r2SCAN meta-GGA predicts that the (22-1) surface of Hg2WO4 (C2/c) has an E_surf of 0.30 J m⁻².